compound & case & method & BE(Mo 3d5/2) relative to the Fermi edge with single-line experimental calibration [eV] & XPS chemical shift of Mo 3d5/2 from the substrate component [eV] \\
\hline
clean (110) surface of molybdenum & surface Mo atom (bonded to 10 Mo, and to 2 N of the adsorbate; level with the adsorbate-free surface's top heavy atom; one of 2 alike) beside intact adsorbed N2, adsorbed at a surface density of 0.89 × 10¹⁴ per cm² & PBEsol ΔSCF on r2SCAN+rVV10 geometries & 227.92 & 0.02 \\